DFT results

MACE-MPA-0 (machine-learned potential) predicts that FeRhCoSi (F-43m) (+2% uniaxial strain along [001]) (remark: without LO-TO splitting) has an ω_max(Γ) of 275 cm^-1.
DFT (PBEsol) gives ordered Ta0.5Nb0.5Mo4 (Cmmm) (remark: without LO-TO splitting) an ω_max(Γ) of 268 cm^-1.